DFT results

Ti4AuGaC2 (P-6m2), (11-20) slab, film 6.1 angstroms in thickness by DFT (r2SCAN) -> surface energy 2.25 J/m²
Nb8Rh (I4/mmm), neutral niobium vacancy (next to 13 Nb and 1 Rh), supercell of 27 atoms by DFT-PBEsol -> density of states within about 0.4 eV of the Fermi level 0.909 states/eV per atom
Fe3Al2Si3 (P-1), zirconium substitutional on aluminum (13-fold site), site fraction 1/8 by DFT (r2SCAN) (remark: doubtful) -> lattice constant a 4.651 Å, lattice constant b 6.353 Å, lattice constant c 7.405 Å, mean distance from the doped site to its 13 nearest neighbours 2.757 Å, change in volume per atom 3.255 %
Cu3VSe4 (P-43m) by DFT (r2SCAN) -> computed band gap 1.00 eV
zircon-type LuVO4, cadmium substitutional on vanadium, site fraction 1/6 by DFT (r2SCAN) -> lattice constant a 7.066 Å, lattice constant c 6.296 Å, mean distance from the doped site to its 4 nearest neighbours 2.016 Å, change in volume per atom 2.768 %
Sr4S3 (R-3m), (10-11) slab, film 7.3 angstroms in thickness by DFT-PBEsol (remark: doubtful) -> density of states within about 0.2 eV of the Fermi level 0.519 states/eV per atom
Sc3GaO (P63/mmc) by hybrid DFT (HSE06) (remark: doubtful: it includes the strain energy of another functional's geometry) -> energy of formation -1.53 eV per atom
HfZrC (P3m1) by v2-sregTM -> density of states within about 0.2 eV of the Fermi level 0.675 states/eV per atom, mean Fermi velocity 3.086 10⁵ m/s
RbCaVI2Cl4 (C2) by hybrid DFT (HSE06) -> net moment 0.22 μB per atom
Sn3Si3N8 (Pm) by HSE06+BSE -> refractive index at 589 nm with excitons 2.270
ScFeAl5 (P4/mmm), neutral aluminum vacancy (11-fold site), relative to the pure elements, supercell of 28 atoms by PET-OMat-S (machine-learned potential) -> defect formation energy 2.40 eV
Mg6PSe5 (Cm), near configuration by DFT (r2SCAN) -> shortest distance between the two P atoms 2.348 Å
ScZnSn (Pnma), (010) surface, 8.6 Å film by r2SCAN+D3(BJ)-ATM -> density of states within about 0.2 eV of the Fermi level 0.575 states/eV per atom
Li9SbAs2 (Immm) by DFT (r2SCAN) -> volume 15.4 Å³ per atom
Si11C3 (Cm), arsenic substitutional on silicon (site 7 of 11), site fraction 1/33 by hybrid DFT (HSE06) -> density of states within about 0.4 eV of the Fermi level 0.102 states/eV per atom
TaVCrC2 (R3m) by hybrid DFT (HSE06) -> computed band gap 0.00 eV